r2SCAN meta-GGA run on copper (Cu) (Fm3̄m), cleavage fracture on a (100) plane decorated with Ni_Cu substitutional defects, 3.92 Ni per nm² or 1 per 4 primitive cells of the plane, neutral cell, cut between atomic planes 1.79 Å apart, with Ni in the crystal before cleaving (remark: estimated from the stress that remains) finished: expansion perpendicular to the sheet = -0.07 Å